r2SCAN+U+rVV10 gives FeZrF7 (Fddd, No. 70) a net magnetic moment μ of 0.00 μB per atom.

r2SCAN+rVV10 gives MgAl2TeSe3 (P1, No. 1) a net magnetic moment μ of 0.00 μB per atom.

r²SCAN predicts that Mn2PtAl (Pmn2_1, No. 31) has a net magnetic moment μ of 0.06 μB per atom.

r²SCAN predicts that Hf2Mn4Al3C3 (Cmcm) has a net magnetic moment μ of 0.00 μB per atom.

r2SCAN+rVV10 predicts that ordered ZnSnAs1.5P0.5 (C2, No. 5) has a net magnetic moment μ of 0.00 μB per atom.

r²SCAN predicts that HfFeSi3 (Immm, No. 71) has a net magnetic moment μ of 0.00 μB per atom.

r²SCAN gives TaSiN3 (C2/m, No. 12) a net magnetic moment μ of 0.00 μB per atom.

r²SCAN predicts that CeMnFeB6 (C2/m, No. 12) has a net magnetic moment μ of 0.00 μB per atom.

r²SCAN predicts that Cu2RuO6 (P2_1/m, No. 11) (remark: the magnetic order is undecided) has a net magnetic moment μ of 0.01 μB per atom.

r²SCAN predicts that MoMn3Si2C2 (P3m1, No. 156) has a net magnetic moment μ of 0.00 μB per atom.

r²SCAN gives MgAl3GeN5 (Pc, No. 7) a net magnetic moment μ of 0.00 μB per atom.

r²SCAN predicts that TiCr2In (P4mm, No. 99) has a net magnetic moment μ of 0.05 μB per atom.

r2SCAN+rVV10 predicts that Mg4SnO5 (P2_1/c, No. 14) has a net magnetic moment μ of 0.00 μB per atom.

r²SCAN gives LiMn8Al3B8 (P2/m) a net magnetic moment μ of 0.00 μB per atom.

r²SCAN predicts that Sr3TaO5 (P-3, No. 147) has a net magnetic moment μ of 0.01 μB per atom.

r²SCAN predicts that Ba2Fe3PdGe4 (P4_2/mcm, No. 132) has a net magnetic moment μ of 0.00 μB per atom.

r²SCAN predicts that Ge3WN4 (P-3m1) has a net magnetic moment μ of 0.00 μB per atom.

r²SCAN gives Ac2Ge3O9 (I23) a net magnetic moment μ of 0.00 μB per atom.

r²SCAN predicts that HfNb2O5 (P-1) has a net magnetic moment μ of 0.00 μB per atom.

GGA-PBEsol predicts that ReTc3 (Pm-3n, No. 223) has a net magnetic moment μ of 0.00 μB per atom.

r²SCAN gives SrAg5Bi3 (P6mm, No. 183) a net magnetic moment μ of 0.00 μB per atom.

r²SCAN predicts that Ta2MoC2 (Immm, No. 71) has a net magnetic moment μ of 0.00 μB per atom.

r²SCAN gives Ca2TaVO6 (P2_1/c, No. 14) a net magnetic moment μ of 0.00 μB per atom.

r²SCAN gives MnIrB (Pm, No. 6) a net magnetic moment μ of 0.16 μB per atom.

r2SCAN+rVV10 predicts that RuTeS (P-3m1, No. 164) has a net magnetic moment μ of 0.00 μB per atom.

r²SCAN gives CaTh2Sc (Fm-3m) a net magnetic moment μ of 0.00 μB per atom.

r²SCAN gives YNiRuIrPdZn (Cm, No. 8) (remark: the magnetic order is undecided) a net magnetic moment μ of 0.01 μB per atom.

r2SCAN+U+rVV10 gives NaVWI6 (P4_2/m, No. 84) a net magnetic moment μ of 0.00 μB per atom.

r²SCAN predicts that Li3Hf2Cu3 (P4/mmm, No. 123) has a net magnetic moment μ of 0.14 μB per atom.

r²SCAN predicts that Zr2AuIn2 (I4_1/amd, No. 141) (remark: the magnetic order is undecided) has a net magnetic moment μ of 0.06 μB per atom.

r²SCAN predicts that SrNiC (P-1) has a net magnetic moment μ of 0.00 μB per atom.

r²SCAN gives CoNi2In5 (C222, No. 21) (remark: the magnetic order is undecided) a net magnetic moment μ of 0.20 μB per atom.